DFT results

Within r²SCAN, Na2PdC2 in P4/mmm, tetragonal is found to have a net magnetization of 0.00 μB per atom.